Calculated properties

When C8H18O4S4 (C2/c) is calculated with r2SCAN+rVV10, the formation enthalpy is -0.34 eV/atom.
We ran r2SCAN+rVV10 on KPH₂Cl₈ (#2) and found that its formation enthalpy is -0.98 eV/atom.
When NaTi₄O₈ (sodium titanium oxide) (#2) is calculated with r2SCAN+U, the formation enthalpy is -3.15 eV/atom.
When Ba₇Au₄P (barium gold phosphide) (#8) is calculated with DFT (r2SCAN), the formation enthalpy is -0.76 eV/atom.
When V₃₂N₃ (vanadium nitride) (#10) is calculated with DFT (r2SCAN), the formation enthalpy is -0.29 eV/atom.
We ran r2SCAN+rVV10 on K₂YNpS₄ (potassium yttrium neptunium sulfide) (#10) and found that its formation enthalpy is -2.05 eV/atom.
When CaLa2MgN (P4/mmm) is calculated with r2SCAN+rVV10, the formation enthalpy is -0.67 eV/atom.
We ran r2SCAN+rVV10 on K2LiBaBr5 (Cmc21) and found that its formation enthalpy is -2.10 eV/atom.
We ran r2SCAN+U on Sr₂CaCu₂O₄Cl₂ (#139) and found that its formation enthalpy is -2.28 eV/atom.
When NbMnGaC (niobium manganese gallium carbide) (#164) is calculated with DFT (r2SCAN), the formation enthalpy is -0.35 eV/atom.
When V₅As₄ (vanadium arsenide) (#87) is calculated with DFT (r2SCAN), the formation enthalpy is -0.60 eV/atom.
When C₈H₄N₈ (#4) is calculated with r2SCAN+rVV10, the formation enthalpy is 0.28 eV/atom.
When C14H15BrO4S (P-1) is calculated with r2SCAN+rVV10, the formation enthalpy is -0.23 eV/atom.
We ran DFT (r2SCAN) on weberite-type Na₂ZnAlF₇ and found that its formation enthalpy is -3.23 eV/atom.
When MgNiF₅ (magnesium nickel fluoride) (#14) is calculated with r2SCAN+U, the formation enthalpy is -2.66 eV/atom.
When the Ba-Rh-In compound Ba₄Rh₂In₃ (#12) is calculated with DFT (r2SCAN), the formation enthalpy is -0.47 eV/atom.
We ran r2SCAN+U+rVV10 on TlAgVI₆ (thallium silver vanadium iodide) (#5) and found that its formation enthalpy is -0.42 eV/atom.
We ran DFT (r2SCAN) on the Hf-Rh-Cu compound Hf₂RhCu (#123) and found that its formation enthalpy is -0.49 eV/atom.
When Ba₂Pd₆AuP (barium palladium gold phosphide) (#12) is calculated with DFT (r2SCAN), the formation enthalpy is -0.66 eV/atom.
When orthorhombic palladium monogermanide is calculated with DFT (r2SCAN), the formation enthalpy is -0.42 eV/atom.
When the Mg-Pt-Al compound Mg₄Pt₅Al (#123) is calculated with DFT (r2SCAN), the formation enthalpy is -0.96 eV/atom.
We ran DFT (r2SCAN) on ScZr2Au3 (Cmmm) and found that its formation enthalpy is -0.63 eV/atom.
We ran DFT (r2SCAN) on the V-Mo-Ir compound V₆MoIr (#38) and found that its formation enthalpy is -0.33 eV/atom.
When C₁₈H₂₆N₄O₁₂Zn (#2) is calculated with r2SCAN+rVV10, the formation enthalpy is -0.55 eV/atom.
We ran DFT (r2SCAN) on CaAuZn2Si (I4mm) and found that its formation enthalpy is -0.50 eV/atom.
We ran r2SCAN+U on Li4MnNb2WO12 (P1) and found that its formation enthalpy is -2.51 eV/atom.
We ran r2SCAN+rVV10 on C₃H₈NO₆PZn (#14) and found that its formation enthalpy is -1.04 eV/atom.
We ran r2SCAN+rVV10 on C12H14O16Zn3 (P-1) and found that its formation enthalpy is -0.92 eV/atom.
When K₃Mn₂Br₂F₅ (#139) is calculated with r2SCAN+U, the formation enthalpy is -2.65 eV/atom.
When Ba4Pd3Zn (Pmm2) is calculated with DFT (r2SCAN), the formation enthalpy is -0.49 eV/atom.
When Ag₂SeBr₅ (#63) is calculated with r2SCAN+rVV10, the formation enthalpy is -0.23 eV/atom.
We ran DFT (r2SCAN) on ScCuSn (P63mc) and found that its formation enthalpy is -0.59 eV/atom.